Relaxed structures from a DFT study of these cases:
- an In vacancy with added 2 H near the interface of amorphous Al2O3 on bixbyite In2O3(001)
- an In vacancy near the interface of amorphous Al2O3 on bixbyite In2O3(001)

They can include metastable forms and reference structures, such as a clean host or a free molecule. Learned potentials proposed many of the starting structures, and made any amorphous part.

A periodic cell (Al44H2In47O138, net moment 1 μB), relaxed in r2SCAN:
231
Lattice="10.1571 0 0 0 10.1571 0 0 0 26.5713" pbc="T T T"
O 6.697 4.113 0.055
O 2.115 4.52 0.147
O 3.898 9.335 0.315
In 0.187 4.931 1.011
In 2.627 7.716 0.983
In 0.214 9.787 1.073
In 7.955 2.702 1.171
In 2.758 2.759 1.185
In 5.31 5.398 1.175
In 7.631 7.705 1.182
In 5.258 0.487 1.299
O 9.323 1.217 2.059
O 1.213 6.404 2.113
O 6.335 9.065 2.129
O 4.266 3.962 2.182
O 4.005 6.738 2.301
O 1.726 9.13 2.406
O 3.667 1.293 2.538
O 8.819 4.149 2.468
O 6.77 6.279 2.492
O 9.097 8.629 2.467
O 6.527 1.707 2.578
O 1.404 3.619 2.583
In 7.85 0.104 3.347
In 2.691 5.205 3.317
In 10.028 2.679 3.687
In 0.503 7.732 3.676
In 5.535 7.713 3.677
In 4.949 2.646 3.769
In 2.682 0.129 4.008
In 7.816 5.205 4.051
O 4.022 8.692 4.731
O 8.785 1.272 4.832
O 1.389 1.702 4.802
O 6.484 3.65 4.796
O 1.756 6.341 4.85
O 9.12 6.794 4.801
O 6.807 9.16 4.84
O 3.69 4.11 4.867
O 9.24 4.027 5.235
O 6.349 6.413 5.22
O 1.276 9.098 5.203
O 4.126 1.306 5.259
In 0.195 0.499 6.234
In 2.716 2.687 6.245
In 7.822 2.693 6.244
In 5.253 4.876 6.241
In 0.182 5.572 6.24
In 2.709 7.754 6.225
In 7.772 7.757 6.233
In 5.257 9.953 6.221
O 9.206 9.11 7.145
O 6.375 1.355 7.157
O 1.302 4.043 7.155
O 4.134 6.423 7.187
O 6.832 4.13 7.529
O 3.67 9.195 7.529
O 1.748 1.273 7.572
O 9.17 1.705 7.601
O 4.085 3.637 7.624
O 8.767 6.359 7.58
O 1.372 6.809 7.628
O 6.436 8.745 7.619
In 7.791 0.183 8.406
In 2.724 5.212 8.451
In 9.996 7.811 8.728
In 5.62 2.703 8.781
In 0.514 2.753 8.816
In 4.898 7.788 8.767
In 2.699 0.167 9.108
In 7.829 5.193 9.116
O 9.014 3.583 9.728
O 6.495 6.822 9.819
O 6.824 1.279 9.937
O 4.056 1.721 9.901
O 1.855 4.019 9.89
O 1.348 8.757 9.865
O 8.744 9.197 9.916
O 3.687 6.395 9.954
O 6.349 4.073 10.308
O 4.101 9.148 10.315
O 1.274 1.34 10.359
O 9.25 6.489 10.351
H 9.915 6.085 10.94
In 5.215 0.555 11.303
In 2.703 2.715 11.28
In 7.866 2.771 11.288
In 5.278 5.625 11.281
In 2.665 7.803 11.293
In 7.715 7.827 11.289
In 0.129 9.999 11.302
O 4.115 4.081 12.179
O 6.275 9.156 12.231
H 0.747 4.163 12.259
O 1.263 6.462 12.338
O 9.194 1.342 12.386
O 6.423 1.837 12.604
O 6.816 6.395 12.61
O 9.089 8.763 12.643
O 1.68 9.225 12.648
O 4.064 6.922 12.677
O 3.597 1.373 12.84
O 1.349 3.639 12.824
O 8.699 4.017 12.78
In 7.67 0.163 13.407
In 2.74 5.356 13.365
In 4.935 2.803 13.808
In 0.407 7.723 13.773
In 5.51 7.795 13.928
In 9.882 2.726 13.985
In 7.897 5.327 14.149
In 2.528 0.117 14.244
O 3.862 4.358 14.82
O 8.935 6.994 14.915
O 6.973 9.005 14.873
O 4.125 9.117 15.011
O 1.054 1.461 15.115
O 6.691 3.612 15.084
O 8.658 1.151 15.221
O 5.776 1.305 15.18
O 6.123 6.216 15.27
O 2.098 6.327 15.258
O 1.085 8.939 15.435
O 9.321 4.164 15.467
Al 7.229 2.049 15.784
Al 7.976 8.094 15.926
Al 4.733 0.239 16.068
Al 10.12 0.2 16.102
Al 5.97 4.773 16.215
Al 3.069 5.017 16.283
O 3.328 1.256 16.361
O 1.632 3.947 16.488
Al 1.689 7.405 16.638
Al 1.875 2.15 16.762
Al 0.075 4.827 16.788
O 9.103 9.082 16.925
O 4.609 4.134 17.158
O 0.172 6.557 17.28
O 7.414 4.914 17.379
O 7.01 7.67 17.35
O 5.609 10.018 17.526
O 0.573 1.133 17.554
O 7.308 2.123 17.558
O 3.026 6.289 17.594
O 1.418 8.606 17.991
Al 9.823 8.131 18.329
Al 7.989 3.548 18.404
O 9.762 4.014 18.414
Al 7.416 6.342 18.376
Al 5.839 8.469 18.462
O 2.384 2.82 18.558
Al 4.107 3.237 18.576
Al 6.515 0.893 18.698
O 4.168 8.244 18.974
O 5.908 6.513 19.242
Al 0.706 0.722 19.279
Al 3.784 6.428 19.277
Al 2.55 8.768 19.297
O 4.988 1.856 19.39
O 8.726 6.965 19.432
Al 1.056 3.595 19.486
O 6.806 9.445 19.569
O 9.713 9.52 19.631
O 6.892 3.951 19.717
O 4.168 4.588 19.709
O 2.401 0.291 19.786
O 7.686 1.468 20.039
O 2.16 7.261 20.117
O 0.246 2.179 20.229
Al 5.859 5.288 20.599
Al 8.202 9.875 20.645
O 1.78 4.716 20.663
Al 3.899 1.017 20.755
Al 6.462 2.577 20.895
O 4.344 6.342 21.206
Al 8.448 6.811 21.228
Al 1.496 6.318 21.436
O 3.059 2.424 21.538
Al 3.58 4.225 21.482
Al 9.261 2.291 21.634
O 5.524 1.205 21.716
O 7.17 5.751 21.748
O 5.397 3.928 21.783
O 7.854 8.41 21.788
O 3.7 9.484 21.764
O 9.108 0.554 22.05
O 9.939 6.151 21.953
O 7.744 3.015 22.075
Al 3.947 7.732 22.178
O 0.17 3.378 22.618
O 2.307 7.298 22.737
Al 1.868 2.789 22.916
O 1.449 0.911 22.969
Al 6.816 4.221 23.078
O 2.801 4.449 23.082
Al 2.902 10.123 23.193
Al 6.959 8.327 23.337
Al 10.111 0.043 23.404
Al 5.694 1.159 23.45
Al 9.867 4.966 23.379
O 5.212 7.824 23.477
O 0.051 8.53 23.944
O 6.886 10.028 24
O 4.09 0.861 24.129
O 6.163 2.699 24.125
O 8.306 4.7 24.125
O 5.906 5.334 24.248
O 7.859 7.324 24.449
O 0.843 5.798 24.49
Al 1.708 7.586 24.48
O 2.523 9.218 24.609
O 1.726 2.974 24.69
O 9.474 1.022 24.803
Al 2.464 4.758 24.937
Al 4.904 6.66 24.861
O 3.175 6.642 25.24
Al 7.891 0.386 25.393
Al 7.417 5.687 25.365
Al 9.383 7.752 25.389
Al 0.495 2.153 25.602
O 4.285 4.355 25.595
Al 3.231 0.353 25.743
Al 5.535 2.99 25.735
O 6.015 6.793 26.298
O 0.875 7.986 26.278
O 8.563 9.158 26.316
O 6.864 1.361 26.41
O 1.608 1.044 26.54
O 4.266 1.859 26.469
O 9.66 3.205 26.548
O 8.788 6.317 26.532

A periodic cell (Al44H2In47O138, net moment 1 μB), relaxed in r2SCAN:
231
Lattice="10.1571 0 0 0 10.1571 0 0 0 26.5713" pbc="T T T"
O 6.687 4.109 0.057
O 2.104 4.519 0.147
O 3.891 9.334 0.32
In 0.178 4.931 1.012
In 2.619 7.714 0.984
In 0.206 9.785 1.075
In 7.946 2.699 1.171
In 2.749 2.759 1.185
In 5.302 5.398 1.176
In 7.624 7.704 1.184
In 5.253 0.488 1.301
O 9.317 1.215 2.067
O 1.204 6.403 2.119
O 6.329 9.065 2.135
O 4.257 3.962 2.184
O 3.997 6.739 2.305
O 1.718 9.13 2.41
O 3.66 1.294 2.541
O 8.811 4.146 2.471
O 6.763 6.278 2.496
O 9.09 8.628 2.473
O 6.521 1.707 2.584
O 1.397 3.619 2.587
In 2.683 5.206 3.319
In 7.845 0.104 3.354
In 10.019 2.681 3.69
In 0.499 7.734 3.681
In 5.528 7.714 3.679
In 4.943 2.648 3.77
In 2.676 0.13 4.01
In 7.811 5.205 4.053
O 4.018 8.693 4.737
O 8.778 1.273 4.844
O 1.382 1.705 4.806
O 6.478 3.651 4.804
O 9.117 6.794 4.81
O 6.802 9.16 4.846
O 3.686 4.114 4.868
O 1.753 6.347 4.856
O 9.233 4.03 5.242
O 6.347 6.414 5.225
O 1.272 9.103 5.21
O 4.119 1.308 5.261
In 0.193 0.507 6.242
In 2.709 2.691 6.242
In 5.251 4.878 6.245
In 0.181 5.576 6.244
In 2.707 7.76 6.234
In 7.769 7.755 6.236
In 5.249 9.954 6.224
In 7.815 2.697 6.252
O 9.202 9.114 7.147
O 6.365 1.357 7.162
O 1.3 4.049 7.154
O 4.134 6.426 7.195
O 6.827 4.13 7.546
O 3.671 9.201 7.542
O 1.749 1.276 7.577
O 9.165 1.717 7.619
O 4.079 3.639 7.619
O 8.767 6.364 7.597
O 1.371 6.815 7.635
O 6.434 8.74 7.623
In 7.784 0.177 8.393
In 2.727 5.218 8.458
In 10.001 7.827 8.733
In 5.584 2.703 8.79
In 0.529 2.763 8.819
In 4.901 7.788 8.778
In 2.706 0.186 9.126
In 7.83 5.199 9.124
O 9.04 3.611 9.767
O 6.51 6.823 9.838
O 6.796 1.256 9.922
O 4.032 1.744 9.945
O 1.871 4.018 9.883
O 1.357 8.764 9.876
O 8.748 9.225 9.922
O 3.704 6.391 9.966
O 6.365 4.064 10.317
O 4.106 9.145 10.324
O 1.264 1.35 10.363
O 9.29 6.52 10.383
H 10.034 6.253 10.967
In 7.854 2.688 11.209
In 5.19 0.556 11.33
In 5.288 5.622 11.305
In 2.674 7.797 11.306
In 7.727 7.848 11.297
In 0.142 10.016 11.307
In 2.633 2.746 11.362
H 9.467 4.57 12.125
O 4.157 4.076 12.209
O 6.29 9.167 12.241
O 1.233 6.483 12.325
O 9.224 1.412 12.396
O 6.478 1.856 12.598
O 6.858 6.382 12.615
O 9.1 8.81 12.649
O 8.787 4.134 12.663
O 4.052 6.898 12.699
O 1.696 9.246 12.654
O 3.678 1.322 12.85
O 1.584 3.519 13.041
In 7.696 0.191 13.425
In 2.689 5.296 13.373
In 4.953 2.809 13.781
In 0.428 7.753 13.772
In 5.508 7.811 13.921
In 10.076 2.737 13.953
In 7.918 5.383 14.211
In 2.561 0.116 14.255
O 4.115 4.539 14.889
O 8.956 7.043 14.911
O 6.968 9.041 14.875
O 6.744 3.647 14.998
O 4.153 9.13 15.02
O 8.693 1.179 15.208
O 1.086 1.395 15.157
O 5.8 1.356 15.18
O 2.082 6.281 15.258
O 6.209 6.297 15.283
O 9.373 4.186 15.365
O 1.115 8.906 15.452
Al 7.272 2.091 15.763
Al 7.947 8.102 15.926
Al 5.808 4.773 16.048
Al 10.134 0.183 16.116
Al 4.772 0.263 16.062
Al 3.078 5.015 16.3
O 3.368 1.271 16.374
O 1.658 3.913 16.446
Al 1.681 7.391 16.633
Al 0.096 4.812 16.745
Al 1.895 2.121 16.787
O 9.099 9.075 16.918
O 4.601 4.112 17.188
O 7.373 4.906 17.308
O 0.17 6.532 17.263
O 7 7.694 17.362
O 7.322 2.127 17.541
O 5.629 10.033 17.522
O 0.58 1.113 17.571
O 3.03 6.293 17.59
O 1.396 8.581 18
Al 7.366 6.315 18.33
Al 9.8 8.108 18.323
Al 7.961 3.58 18.358
O 9.757 3.995 18.359
Al 5.831 8.488 18.463
O 2.373 2.817 18.559
Al 4.101 3.227 18.593
Al 6.528 0.902 18.694
O 4.161 8.258 18.965
O 5.87 6.495 19.222
Al 0.689 0.706 19.294
Al 3.806 6.431 19.273
Al 2.538 8.758 19.294
O 4.989 1.852 19.4
O 8.689 6.936 19.405
Al 1.035 3.589 19.473
O 6.788 9.45 19.581
O 9.695 9.5 19.636
O 6.889 3.954 19.704
O 4.15 4.581 19.723
O 2.388 0.28 19.793
O 7.685 1.464 20.045
O 2.172 7.25 20.12
O 0.231 2.176 20.225
Al 5.849 5.281 20.596
O 1.755 4.703 20.658
Al 8.189 9.867 20.651
Al 3.897 1.005 20.762
Al 6.454 2.573 20.889
O 4.352 6.346 21.208
Al 8.434 6.799 21.206
Al 1.49 6.308 21.431
O 3.052 2.413 21.542
Al 3.57 4.212 21.482
Al 9.244 2.287 21.627
O 5.52 1.2 21.721
O 7.159 5.745 21.744
O 5.389 3.921 21.781
O 7.846 8.398 21.785
O 3.695 9.482 21.77
O 9.928 6.149 21.942
O 9.1 0.549 22.052
O 7.732 3.014 22.072
Al 3.939 7.729 22.178
O 0.155 3.371 22.618
O 2.298 7.292 22.736
Al 1.853 2.784 22.913
O 1.44 0.906 22.974
Al 6.807 4.218 23.074
O 2.786 4.447 23.077
Al 2.895 10.121 23.197
Al 6.953 8.318 23.335
Al 10.101 0.04 23.406
Al 9.854 4.965 23.371
Al 5.689 1.154 23.453
O 5.204 7.821 23.48
O 0.043 8.527 23.947
O 6.881 10.021 24.001
O 4.085 0.857 24.135
O 6.157 2.695 24.129
O 8.296 4.698 24.123
O 5.897 5.329 24.25
O 0.83 5.795 24.487
O 7.851 7.319 24.454
Al 1.699 7.583 24.477
O 2.515 9.214 24.613
O 1.717 2.972 24.689
O 9.466 1.018 24.807
Al 2.451 4.756 24.935
Al 4.894 6.658 24.861
O 3.165 6.639 25.24
Al 7.884 0.379 25.395
Al 7.409 5.683 25.365
Al 9.376 7.746 25.391
Al 0.487 2.151 25.602
O 4.274 4.355 25.592
Al 3.224 0.35 25.746
Al 5.522 2.993 25.733
O 6.006 6.791 26.3
O 0.867 7.982 26.283
O 8.558 9.153 26.32
O 6.859 1.351 26.418
O 1.6 1.043 26.543
O 4.259 1.859 26.473
O 8.78 6.312 26.536
O 9.653 3.201 26.553

A periodic cell (Al44H2In47O138, net moment 1 μB), relaxed in r2SCAN:
231
Lattice="10.1571 0 0 0 10.1571 0 0 0 26.5713" pbc="T T T"
O 6.682 4.104 0.066
O 2.102 4.523 0.151
O 3.889 9.338 0.324
In 0.176 4.933 1.007
In 2.622 7.712 0.978
In 0.206 9.78 1.069
In 7.945 2.696 1.17
In 2.746 2.762 1.183
In 5.299 5.396 1.177
In 7.62 7.703 1.178
In 5.255 0.49 1.297
O 9.318 1.212 2.066
O 1.205 6.398 2.124
O 6.328 9.065 2.133
O 4.249 3.969 2.199
O 3.996 6.74 2.31
O 1.717 9.128 2.41
O 3.661 1.299 2.543
O 8.812 4.143 2.478
O 6.763 6.277 2.496
O 9.088 8.623 2.472
O 6.518 1.708 2.588
O 1.4 3.616 2.593
In 7.844 0.102 3.344
In 2.682 5.205 3.323
In 10.018 2.679 3.686
In 0.496 7.728 3.675
In 5.53 7.715 3.676
In 4.94 2.649 3.771
In 2.672 0.137 4.002
In 7.817 5.209 4.053
O 4.019 8.705 4.728
O 8.772 1.276 4.833
O 1.38 1.713 4.821
O 6.476 3.658 4.799
O 9.121 6.79 4.812
O 6.804 9.163 4.843
O 3.681 4.114 4.894
O 1.75 6.336 4.87
O 6.352 6.417 5.223
O 1.271 9.103 5.2
O 4.112 1.317 5.268
O 9.246 4.026 5.259
In 0.178 0.494 6.222
In 7.8 2.694 6.244
In 5.258 4.883 6.247
In 2.707 7.777 6.218
In 7.772 7.759 6.236
In 5.253 9.961 6.217
In 2.712 2.693 6.259
In 0.177 5.573 6.26
O 9.204 9.111 7.143
O 6.349 1.369 7.165
O 4.147 6.45 7.169
O 1.307 4.052 7.252
O 6.823 4.137 7.537
O 3.669 9.211 7.532
O 1.736 1.282 7.582
O 9.145 1.693 7.591
O 8.776 6.37 7.597
O 1.376 6.823 7.635
O 6.435 8.752 7.614
O 4.055 3.666 7.674
In 7.769 0.181 8.411
In 2.748 5.272 8.415
In 10.002 7.839 8.743
In 0.478 2.691 8.795
In 5.61 2.72 8.817
In 4.909 7.801 8.777
In 2.723 0.19 9.123
In 7.836 5.208 9.128
O 9.066 3.617 9.728
O 6.5 6.831 9.818
O 6.822 1.298 9.931
O 3.687 6.387 9.946
O 1.368 8.789 9.865
O 8.752 9.219 9.912
O 4.024 1.768 9.954
O 1.817 4.118 10.014
O 1.284 1.389 10.35
O 6.385 4.086 10.31
O 4.124 9.161 10.311
O 9.277 6.512 10.367
H 1.227 4.633 10.589
H 9.919 6.205 11.043
In 5.239 0.567 11.329
In 7.905 2.787 11.303
In 5.296 5.621 11.309
In 2.692 7.824 11.316
In 7.723 7.84 11.3
In 0.146 10.011 11.311
In 2.685 2.634 11.469
O 4.177 4.052 12.192
O 6.303 9.164 12.228
O 1.276 6.473 12.278
O 9.238 1.362 12.366
O 6.474 1.838 12.6
O 6.834 6.397 12.601
O 9.117 8.77 12.635
O 1.707 9.251 12.647
O 4.062 6.897 12.681
O 8.717 4.041 12.762
O 3.707 1.291 12.879
O 1.62 3.515 13.03
In 7.714 0.182 13.424
In 2.712 5.294 13.372
In 4.991 2.811 13.812
In 0.433 7.712 13.762
In 10.03 2.817 13.9
In 5.521 7.797 13.921
In 7.939 5.322 14.157
In 2.541 0.111 14.286
O 4.107 4.547 14.875
O 8.968 6.997 14.896
O 6.983 9.014 14.858
O 6.715 3.628 15.049
O 4.151 9.109 15.023
O 1.053 1.426 15.126
O 8.673 1.143 15.21
O 5.811 1.331 15.189
O 2.079 6.298 15.242
O 6.245 6.29 15.279
O 1.104 8.911 15.434
O 9.347 4.142 15.454
Al 7.281 2.08 15.774
Al 7.949 8.055 15.906
Al 10.102 0.196 16.09
Al 4.767 0.251 16.056
Al 5.851 4.787 16.087
O 3.345 1.256 16.335
Al 3.089 5.025 16.293
O 1.671 3.931 16.456
Al 1.684 7.403 16.622
Al 1.875 2.127 16.749
Al 0.101 4.813 16.769
O 9.098 9.052 16.9
O 4.601 4.121 17.185
O 7.364 4.915 17.337
O 0.183 6.538 17.273
O 6.992 7.694 17.361
O 5.614 10.043 17.529
O 0.572 1.114 17.552
O 7.333 2.124 17.555
O 3.044 6.308 17.578
O 1.405 8.594 17.99
Al 7.366 6.329 18.344
Al 9.806 8.112 18.309
Al 7.971 3.584 18.365
O 9.762 4.009 18.391
Al 5.831 8.499 18.457
O 2.374 2.807 18.555
Al 4.098 3.229 18.587
Al 6.532 0.906 18.696
O 4.168 8.259 18.976
O 5.87 6.494 19.236
Al 0.696 0.707 19.273
Al 3.815 6.432 19.266
Al 2.541 8.758 19.288
O 4.992 1.859 19.404
O 8.692 6.942 19.41
Al 1.043 3.582 19.479
O 6.796 9.453 19.576
O 9.7 9.502 19.626
O 6.896 3.949 19.716
O 4.152 4.58 19.721
O 2.393 0.279 19.79
O 7.691 1.462 20.059
O 2.174 7.25 20.116
O 0.239 2.167 20.224
Al 5.851 5.274 20.598
Al 8.197 9.864 20.645
O 1.762 4.7 20.666
Al 3.893 1.009 20.757
Al 6.452 2.569 20.892
O 4.346 6.333 21.218
Al 8.434 6.797 21.206
Al 1.488 6.31 21.424
O 3.051 2.415 21.546
Al 3.569 4.22 21.483
Al 9.238 2.279 21.614
O 5.514 1.198 21.724
O 5.388 3.919 21.786
O 7.16 5.743 21.752
O 7.846 8.396 21.785
O 3.693 9.48 21.773
O 9.929 6.148 21.943
O 9.103 0.542 22.053
O 7.73 3.006 22.082
Al 3.936 7.727 22.174
O 0.151 3.366 22.614
O 2.296 7.29 22.736
Al 1.851 2.785 22.912
O 1.442 0.908 22.983
Al 6.808 4.215 23.072
O 2.788 4.445 23.085
Al 2.897 10.121 23.198
Al 6.951 8.316 23.332
Al 10.103 0.04 23.406
Al 9.854 4.961 23.366
Al 5.689 1.153 23.453
O 5.202 7.817 23.481
O 0.044 8.526 23.95
O 6.879 10.018 24.002
O 4.086 0.855 24.142
O 6.156 2.692 24.135
O 8.297 4.697 24.125
O 5.896 5.326 24.255
O 0.826 5.797 24.491
O 7.849 7.319 24.456
Al 1.698 7.583 24.472
O 2.514 9.214 24.615
O 1.711 2.976 24.692
O 9.465 1.014 24.811
Al 2.446 4.756 24.934
Al 4.891 6.657 24.861
O 3.162 6.644 25.248
Al 7.882 0.374 25.394
Al 7.41 5.685 25.361
Al 9.377 7.742 25.389
Al 0.483 2.15 25.601
O 4.272 4.364 25.6
Al 3.222 0.35 25.745
Al 5.514 2.999 25.731
O 6.004 6.79 26.302
O 0.865 7.982 26.289
O 8.557 9.147 26.32
O 6.862 1.34 26.427
O 1.601 1.045 26.546
O 4.258 1.865 26.477
O 8.78 6.308 26.537
O 9.652 3.199 26.558

A periodic cell (Al44H2In47O138, charge -1), relaxed in r2SCAN:
231
Lattice="10.1571 0 0 0 10.1571 0 0 0 26.5713" pbc="T T T"
O 6.542 4.004 0.132
O 1.941 4.51 0.186
O 3.862 9.412 0.331
In 2.64 7.715 0.927
In 0.087 4.93 1.038
In 7.87 2.662 1.146
In 7.586 7.711 1.142
In 0.197 9.792 1.073
In 2.702 2.798 1.19
In 5.3 5.392 1.196
In 5.256 0.531 1.26
O 9.3 1.21 2.092
O 1.183 6.407 2.123
O 6.297 9.066 2.126
O 4.189 4.004 2.228
O 3.984 6.76 2.302
O 1.71 9.129 2.404
O 3.636 1.323 2.53
O 8.748 4.12 2.475
O 6.756 6.294 2.496
O 9.059 8.626 2.456
O 6.481 1.707 2.626
O 1.363 3.614 2.644
In 7.814 0.096 3.33
In 2.644 5.22 3.315
In 0.474 7.733 3.645
In 9.973 2.662 3.681
In 5.5 7.727 3.657
In 4.9 2.66 3.767
In 2.647 0.144 3.981
In 7.783 5.209 4.044
O 3.991 8.713 4.737
O 1.341 1.699 4.833
O 6.436 3.665 4.816
O 9.092 6.795 4.774
O 6.776 9.166 4.845
O 8.73 1.261 4.852
O 3.646 4.126 4.912
O 1.723 6.343 4.874
O 6.31 6.423 5.214
O 1.238 9.103 5.192
O 4.078 1.321 5.271
O 9.209 4.019 5.252
In 0.142 0.478 6.222
In 2.674 2.696 6.244
In 7.767 2.7 6.241
In 5.228 4.893 6.248
In 0.143 5.579 6.23
In 2.663 7.786 6.213
In 7.749 7.758 6.212
In 5.223 9.96 6.205
O 6.316 1.369 7.17
O 1.264 4.052 7.243
O 4.107 6.457 7.171
O 9.179 9.092 7.171
O 8.723 6.335 7.509
O 3.635 9.217 7.539
O 1.705 1.285 7.592
O 9.11 1.694 7.595
O 6.79 4.137 7.566
O 1.334 6.829 7.634
O 6.403 8.747 7.612
O 4.011 3.671 7.681
In 7.743 0.164 8.388
In 2.697 5.284 8.397
In 0.453 2.694 8.776
In 5.572 2.733 8.799
In 4.856 7.806 8.767
In 9.936 7.772 8.795
In 2.684 0.185 9.123
In 7.837 5.25 9.139
O 9.053 3.593 9.76
O 6.389 6.841 9.843
O 6.764 1.276 9.917
O 1.333 8.788 9.876
O 8.736 9.302 9.943
O 4 1.772 9.964
O 1.771 4.139 10.011
O 3.619 6.383 9.951
O 6.375 4.076 10.329
O 9.149 6.499 10.289
O 4.08 9.162 10.326
O 1.264 1.408 10.362
H 1.163 4.699 10.525
In 7.85 2.701 11.207
In 5.213 0.537 11.32
In 5.274 5.636 11.291
In 2.648 7.804 11.311
In 7.771 7.793 11.26
In 0.133 10.031 11.298
In 2.668 2.663 11.446
H 9.324 4.735 12.045
O 4.163 4.062 12.202
O 6.322 9.154 12.22
O 9.231 1.434 12.395
O 1.313 6.48 12.385
O 6.49 1.847 12.6
O 8.785 4.175 12.632
O 6.852 6.378 12.624
O 9.112 8.814 12.649
O 1.696 9.28 12.646
O 4.08 6.907 12.675
O 3.707 1.3 12.875
O 1.599 3.531 13.022
In 7.714 0.174 13.41
In 2.739 5.305 13.404
In 4.986 2.805 13.793
In 0.429 7.753 13.757
In 10.086 2.756 13.93
In 5.544 7.799 13.9
In 7.923 5.385 14.203
In 2.572 0.092 14.28
O 4.134 4.508 14.894
O 8.968 7.04 14.91
O 6.984 9.036 14.875
O 6.772 3.631 15.013
O 4.18 9.104 15.012
O 1.091 1.403 15.143
O 8.706 1.163 15.204
O 5.813 1.345 15.184
O 9.4 4.194 15.346
O 2.14 6.272 15.286
O 6.216 6.278 15.289
O 1.132 8.898 15.446
Al 7.289 2.067 15.767
Al 7.97 8.104 15.926
Al 4.795 0.235 16.056
Al 10.149 0.184 16.107
Al 5.855 4.759 16.078
O 3.37 1.23 16.346
Al 3.111 5 16.32
O 1.682 3.902 16.437
Al 1.712 7.375 16.646
Al 0.121 4.804 16.737
Al 1.916 2.11 16.78
O 9.124 9.072 16.915
O 4.63 4.089 17.193
O 7.402 4.897 17.316
O 0.195 6.524 17.254
O 7.028 7.684 17.358
O 7.346 2.111 17.541
O 5.652 10.019 17.518
O 0.606 1.101 17.565
O 3.054 6.268 17.616
O 1.425 8.572 18.002
O 9.782 3.986 18.346
Al 7.404 6.312 18.337
Al 9.826 8.109 18.325
Al 7.988 3.561 18.363
O 2.402 2.81 18.547
Al 5.855 8.47 18.464
Al 4.129 3.219 18.612
Al 6.544 0.89 18.701
O 4.184 8.251 18.957
O 5.903 6.488 19.217
Al 0.711 0.699 19.294
Al 3.826 6.428 19.298
Al 2.565 8.755 19.304
O 5.003 1.829 19.399
O 8.729 6.945 19.397
Al 1.065 3.587 19.47
O 6.81 9.438 19.576
O 9.713 9.497 19.632
O 6.906 3.925 19.696
O 4.185 4.575 19.731
O 2.408 0.276 19.797
O 7.698 1.45 20.046
O 2.198 7.252 20.127
O 0.249 2.174 20.206
O 1.788 4.711 20.632
Al 5.889 5.274 20.597
Al 8.202 9.858 20.662
Al 3.928 0.999 20.779
Al 6.483 2.564 20.908
O 4.383 6.354 21.203
Al 8.482 6.815 21.209
Al 1.547 6.305 21.448
O 3.082 2.418 21.538
Al 3.61 4.208 21.495
Al 9.284 2.278 21.628
O 5.543 1.206 21.741
O 7.242 5.712 21.683
O 5.429 3.922 21.783
O 7.838 8.393 21.788
O 3.726 9.482 21.779
O 9.983 6.17 21.935
O 9.134 0.539 22.041
O 7.765 2.983 22.087
Al 3.989 7.722 22.221
O 0.193 3.387 22.574
O 2.344 7.299 22.753
O 1.458 0.928 22.946
Al 1.877 2.799 22.916
Al 6.891 4.223 23.079
O 2.784 4.465 23.066
Al 2.913 10.141 23.193
Al 10.133 0.045 23.406
Al 9.926 4.978 23.355
Al 6.913 8.296 23.35
Al 5.704 1.174 23.485
O 5.195 7.754 23.529
O 0.092 8.534 23.93
O 6.876 10.014 23.994
O 4.081 0.901 24.125
O 8.401 4.686 24.121
O 6.089 5.388 24.148
O 6.147 2.72 24.165
O 7.932 7.367 24.42
O 0.861 5.832 24.486
Al 1.731 7.631 24.484
O 2.495 9.283 24.619
O 1.684 2.996 24.687
O 9.467 1.01 24.793
Al 4.834 6.356 24.908
Al 2.403 4.772 25.023
Al 7.473 5.783 25.247
O 3.127 6.762 25.347
Al 7.899 0.328 25.393
Al 9.432 7.754 25.387
O 4.195 4.587 25.545
Al 0.447 2.177 25.613
Al 5.314 3.216 25.635
Al 3.205 0.415 25.747
O 6.038 6.733 26.279
O 0.869 8.025 26.294
O 8.594 9.12 26.309
O 4.219 1.953 26.437
O 6.912 1.164 26.518
O 8.788 6.315 26.515
O 1.571 1.082 26.554
O 9.569 3.179 26.559
